First-principles data

bare amorphous HfO2 surface, etch step *HfBr3 + HBr(g) → *HfBr3-Br + H (on 1 O), where Br is shared with Hf and Hf (HBr splitting its H-Br bond; once the site has reacted with 3 HBr), A = 1.19 nm² per surface cell by r²SCAN+rVV10 (remark: one patch of a glass that a learned potential made) → zero-point correction to the adsorption energy before reaction 0.03 eV
ZB gallium monoarsenide, vacancy on the gallium sublattice paired with selenium replacing arsenic, charge -1, spin 1/2, about Cs symmetry, nucleus: As with 4 Ga at 2.45 to 2.47 Å, 4.16 Å from the atom with the most spin, mean of 2 alike by HSE (remark: probably depends on the cell's size; the isotropic part lacks core polarization; in a test radical the isotropic part was over 25% off the all-electron value) → isotropic ⁷⁵As hyperfine coupling a 6.26 MHz, axial ⁷⁵As hyperfine coupling b (A∥ = a + 2b) 8.83 MHz
hydroxylated α-Al2O3(1-102), with 4.1 terminal OH and 4.1 bridging OH per nm², band of the O-H stretch of OH bonded to Al (one mode per cell) at the reacting site before the step O-H* + SiMe3(NMe2) → O-SiMe3* + HNMe2, 1.2 nm² cell by GGA-PBEsol (remark: not checked against measurements) → infrared intensity (per cell, field normal to the surface) 16 km/mol
WF6 on the clean W-terminated WC(0001) surface, molecularly adsorbed at 1.14 per nm² by vdW-DF2 (remark: at best metastable, as a reacted form is lower in r2SCAN+rVV10) → shortest bond from adsorbate F to surface W 2.15 Å
the reaction Al(Me-amd)(CH3)2* → Al(Me-amd)(CH3)* + CH3* on Al/Cu-terminated θ-CuAl2(101), Me-amd: N,N'-dimethylacetamidinate by harmonic transition-state theory on r²SCAN+rVV10//rev-vdW-DF2 (remark: the same calculation in rev-vdW-DF2 missed its lab check on barriers) → log10 of the forward rate constant in s⁻¹ (200 °C) 11.2, log10 of the forward rate constant in s⁻¹ (300 °C) 11.4, log10 of the forward rate constant in s⁻¹ (400 °C) 11.6, log10 of the backward rate constant in s⁻¹ (300 °C, per site at unit coverages) 7.1, log10 of the reaction probability per collision from the gas (300 °C) 0.0
HCHO* dissociating to HCO* + H* on Ru(0001) at 3.1 Me-amd/nm², 1.59 nm² cell, Me-amd: N,N'-dimethylacetamidinate by rev-vdW-DF2 (remark: this method missed its lab check on clean surfaces' barriers; an adsorbed state may be short-lived) → reverse activation barrier from the separately adsorbed products 0.42 eV
reaction 1/2 [Al(N(CH3)2)3]2(g) + 1/4 [CuCl]4(g) → Cu(s) + Al(N(CH3)2)2Cl(g) + CH3NCH2(g) + 1/2 H2(g) by RPBE//rev-vdW-DF2 (remark: this method missed its lab check, putting depositions too far uphill) → electronic reaction energy 0.56 eV, reaction free energy with each gas at 1 bar (200 °C) -1.03 eV, reaction free energy with each gas at 1 bar (300 °C) -1.32 eV, reaction free energy with each gas at 1 bar (400 °C) -1.60 eV
the aqueous conversion of [Hf(C4H3O5)(OH)(H2O)3] (distorted capped octahedral, singlet, ligand bound by 1 alcohol O and 2 carboxyl O) to [Hf(C4H4O5)(OH)2(H2O)] (octahedral, singlet, ligand bound by 1 alcohol OH and 2 carboxyl O, protonated at coordinated alcohol O), balanced by liquid water; ligand, in any protonation state: L-malate by r²SCAN-D4/SMD//B3LYP-D4 with no outer waters (remark: not checked against measurements) → standard Gibbs energy change at 25 °C -5.4 kJ/mol